DFT results

Task: estimate the RPBE on r2SCAN geometries result for beryllium on the copper sublattice at the γ_us configuration for (110) slip by 1/2[1-10] in copper (Fm-3m, cubic) (remark: not checked against measurements).
Answer: segregation energy at the site closest to the fault plane (negative = bound) -0.337 eV

Task: estimate the r2SCAN+rVV10//rev-vdW-DF2 result for the reaction SiBrN(CH3)2* → N(CH3)2* + SiBr* on Si-terminated tetragonal WSi2(112) (remark: the same calculation in rev-vdW-DF2 missed its lab check).
Answer: activation barrier relative to the adsorbed reactant 0.12 eV

Task: estimate the r2SCAN+rVV10 result for the reaction HfCp(NMe2)3 → C11H22HfN3* + H* (by C-H scission; HfCp(NMe2)3 = (cyclopentadienyl)tris(dimethylamido)hafnium) at a full inhibitor layer of benzenethiol (bound by PhSH → C6H5* + S* + ½ H2; 1.9 per nm²), less one molecule per cell, on Ru (0001), bare (1.57 nm² periodic slab model).
Answer: reacting C–H bond distance at the saddle point 1.47 Å, reacting H–Ru bond distance at the saddle point 1.68 Å and reacting C–Ru bond distance at the saddle point 2.09 Å

Q: What does r2SCAN give for an O atom (bonded to 1 Ga and 3 Zn at 1.90 to 2.04 Å) in low-density amorphous structure of InGaZnO4 at 5.24 grams per cubic centimetre (melt-quench model no. 7, without defects) (remark: such values missed their lab check; a learned potential made the glass)?
A: The ¹⁷O C_Q is -1.33 MHz and the EFG tensor asymmetry is 0.11.

Q: What does r2SCAN+rVV10//rev-vdW-DF2 give for the surface reaction CH3C(CH)(CH3)NH2_ads → CH3C(C)(CH3)NH2_ads + H_ads on single-crystal Co(0001) (remark: not checked against measurements)?
A: The energy change of the surface reaction, each species adsorbed on its own is -0.13 eV.

Q: What does transition-state theory on r2SCAN+rVV10 give for the reaction Ru(tmm)(CO)3 → Ru(tmm)(CO)2* + CO (Ru(tmm)(CO)3 = tricarbonyl(trimethylenemethane)ruthenium) at a full inhibitor layer of butanethiol (bound by BuSH + OH* → C4H9S* + H2O; 3.1 per nm²), less one molecule per cell, on amorphous Ta2O5 with 4.7 OH per nm² (1.27 nm² cell, gas at 10 Pa) (remark: not checked against measurements; an unconfirmed saddle; one patch of a glass that a learned potential made; the slab has a lower form; with estimated vibrations)?
A: The log10 of the site-normalized net reaction rate in s⁻¹ at 150 °C, with competing channels neglected is -16.6, the log10 of the site-normalized net reaction rate in s⁻¹ at 250 °C, with competing channels neglected is -13.6 and the log10 of the site-normalized net reaction rate in s⁻¹ at 350 °C, with competing channels neglected is -11.5.

Q: What does HSE06 give for oxygen vacancy in amorphous indium–gallium–zinc oxide (In:Ga:Zn atomic ratio 1:3:2) (1 In, 1 Ga and 1 Zn in the first coordination shell of the O site, averaged over 3 sites) (remark: a learned potential made the glass; not checked against measurements; the RPA puts such levels lower in energy)?
A: The (+2/0) transition level below the conduction band is 0.26 eV and the +2/0 charge transition level below the conduction-band edge, without any site change between charge states is 0.26 eV.

Q: What does r2SCAN on r2SCAN+rVV10 geometries give for 2H-phase WS2 (P63/mmc) with 4.17% Nb-for-W substitution (dopant concentration 7.7×10²⁰ cm⁻³) (periodically doped bulk layered solid, neutral dopants, cell held at the pristine r2SCAN+rVV10 size and shape, no spin-orbit interaction) (remark: the same calculation in HSE06 missed its lab check)?
A: The calculated ΔE_g (undoped host, same hole density, jellium background) is 0.009 eV, the optical mass of the pristine host at the same hole density with compensating jellium is 0.794 m_e and the unscreened intraband plasma energy ħω_p of the undoped host cell charged with an equal number of holes in jellium is 1.15 eV.

Task: estimate the r2SCAN+rVV10 with HSE06 band edges result for a Cr atom occupying an In lattice site (Cr_{In}) in zinc-blende indium phosphide (F-43m, cubic) (remark: less sure for a partly filled d or f shell; this method missed its lab check).
Answer: (+1/0) donor level above the valence band 0.50 eV, donor ionization energy (+1/0) 0.92 eV, acceptor ionization energy (0/-1) 1.03 eV and (0/-1) acceptor level below the conduction band 0.38 eV
As measured, InP (F-43m) has a defect level above the valence band of 0.61 eV (for Cr, donor, Cr4+/Cr3+, DLTS and DLOS), a defect level above the valence band of 0.96 eV (for Cr, acceptor) and a defect level below the conduction band of 0.39 eV (for Cr, acceptor, isolated substitutional, temperature-dependent resistivity and Hall).

Task: estimate the r2SCAN-D4//ωB97X-D3(BJ) result for gaseous GeMe⁻ (triplet, anion of: methylgermanium) (remark: the singlet is spin-contaminated, so the true gap is probably about twice this).
Answer: singlet–triplet splitting ΔE_ST (singlet minus triplet, no ZPE) 0.20 eV

Q: What does r2SCAN molecular dynamics give for one impact of a neutral 50 eV Ar atom on rearranged form of amorphous SiO2 with F (incident along the normal, aimed at a point 0.1 Å from the middle of the widest gap between the top atoms, on a line that passes 1.84 Å from F 0.5 Å below the top and 1.56 Å from O 1.2 Å below the top, slab at 0 K, depths below the host's highest atom, negative above it) (remark: one trajectory, not a mean; a learned potential made the glass)?
A: The kinetic energy (KE) of the bombarding particle after 254.1 fs is 0.05 eV.

Q: What does PBE0-D3(BJ)//ωB97X-D3(BJ) give for the product complex of the gas-phase ligand exchange Rh(acac)(cod) + AlH3 → RhH(cod) + AlH2(acac) (singlet; acac: acetylacetonate, cod: 1,5-cyclooctadiene) (remark: not checked against measurements)?
A: The enthalpy minus the summed enthalpies of the isolated reactants, all at 298 K is -275.5 kJ mol⁻¹.

Q: What does PBEsol give for the band of the O-H stretch of hydrogen-bonded OH bonded to two Al and Hf (one mode per cell) at the reacting site after the step O-H* + Hf(OMe)4 → O-Hf(OMe)3* + MeOH on hydroxylated α-Al2O3(0001) (15.3 bridging OH/nm²) (slab model with a cell area of 1.4 nm²) (remark: such values missed their lab check in r2SCAN+rVV10; the product may have lower forms)?
A: The harmonic frequency is 3449 cm-1.

Q: What does PBEsol ΔSCF on r2SCAN+rVV10 geometries give for a C atom (in CO; bonded to O, and to Si of the surface) of reacted W(CO)6 (split into C5O5W (on Si) and CO (on Si)) on clean Si(100)-p(2×2) surface with asymmetric dimers (at a coverage of 0.85/nm²) (remark: its lab check passed, but had no case like this; other products may be lower; less sure, as electrons probably drifted into a level that the hole pulls down)?
A: The C 1s binding energy (referenced to the vacuum level of the adsorbate-free surface, calibrated to one measured line) is 291.51 eV.

Task: estimate the r2SCAN+rVV10 result for Mg-Mo co-doped wurtzite GaN with 6.25% Mg and 2.08% Mo on the cation sites (zero external stress, random alloy modelled by one Ga44Mg3MoN48 SQS, no domain walls) (remark: not checked against measurements).
Answer: e33 piezoelectric coefficient 0.86 C/m², e31 piezoelectric coefficient -0.45 C/m², e15 piezoelectric coefficient -0.29 C/m² and effective thin-film piezoelectric coefficient e31,f -0.68 C/m²

Task: estimate the rev-vdW-DF2 result for a bilayer of H-MoSTe (S-Mo-Te from the bottom) on MoSe2 in AbA AcA stacking (sites lettered from the bottom, anions in capitals, strained to a common lattice) (remark: not checked against measurements).
Answer: dipole potential step (upper vacuum relative to lower vacuum) 1384.6 mV

Q: What does optB88-vdW//rev-vdW-DF2 give for TiI3 on the Si-terminated C49-TiSi2(021) surface (a < c < b) (remark: the same calculation in rev-vdW-DF2 missed its lab check)?
A: The ΔE_ads (negative for stable adsorption) is -2.88 eV and the energy of formation from Ti(s), HI(g) and H2(g) is -5.51 eV.

Task: estimate the detailed balance with unit sticking on optB88-vdW//rev-vdW-DF2 result for AlHF2 on Ir(111) (remark: the same calculation in rev-vdW-DF2 missed its lab check on binding energies; a bond is so stretched that an adsorbate may be little more than its pieces).
Answer: log10 of the rate constant for desorption in s⁻¹ at 200 °C -9.5, log10 of the rate constant for desorption in s⁻¹ at 300 °C -5.0 and log10 of the rate constant for desorption in s⁻¹ at 400 °C -1.9

Task: estimate the DD-PBE0 on r2SCAN geometries result for an additional Ca atom in organosilicate glass (SiCOH) containing one CH3 group for every three Si (average of the lowest-energy sites of the cells) (remark: not checked against measurements; the glass is a bond-switching model).
Answer: (+2/0) transition level above the valence band 6.24 eV

Q: What does r2SCAN+rVV10 give for the etch step (*Ge)(*GeH)2GeH + H2O(g) + H2O(g) → (*Ge)(*GeH)2Ge(OH) + H2(g) + H2O(g) (H2O replacing H, with a second H2O as the proton's relay) on Ge(110), with one H on each top Ge atom (1.36 nm² cell) (remark: this method missed its lab check on barriers)?
A: The activation energy E_a with respect to the adsorbed reactant state is 1.61 eV, the barrier height relative to the separated reactants is 1.08 eV and the reverse barrier height measured from the adsorbed product state is 1.55 eV.

Task: estimate the scalar-relativistic CCSD(T) result for an isolated neutral Mg–Ar atom pair (lowest-energy state found, zero impact parameter, as a function of c.m. collision energy) (remark: not checked against measurements).
Answer: distance of closest approach at 1000 eV 0.4095 Å and distance of closest approach at 3000 eV 0.2468 Å

Q: What does PBEsol give for Zr5Sn4 (P63/mcm) (r2SCAN structure)?
A: The (ρ₀λ)_a, constant mean free path is 34.7 ×10⁻¹⁶ Ω m², the c-axis ρ₀λ figure of merit in the constant-mean-free-path approximation is 14.7 ×10⁻¹⁶ Ω m² and the ratio λ/⟨σ⟩ of mean free path to direction-averaged conductivity (constant λ) is 23.9 ×10⁻¹⁶ Ω m².

Task: estimate the ωB97M-V/SMD//B3LYP-D4 result for the ring opening of SiF2O(SiH2O) (a cluster model for strained SiO2) by HF in water at the Si–O bond of SiF2-O (1 M etchant, 3 more waters treated explicitly, associative channel) (remark: this method missed its lab check).
Answer: relative Gibbs energy of the post-reaction complex (25 °C, separated reactants as zero) -103.2 kJ mol⁻¹

Q: What does PBEsol + Boltzmann transport with a constant relaxation time give for Ga3Ni2 (P-3m1, trigonal) (geometry optimized at the r²SCAN level) (remark: the same calculation in r2SCAN missed its lab check on Hall coefficients for a constant mean free path)?
A: The ordinary R_H at 295 K (H ∥ a, low-field limit, negative if electron-like) is 2.54 ×10⁻¹⁰ m³/C, the low-field ordinary R_H (295 K, H ∥ c) is 3.56 ×10⁻¹⁰ m³/C and the ordinary ⟨R_H⟩ (295 K, B → 0, orientation average) is 2.88 ×10⁻¹⁰ m³/C.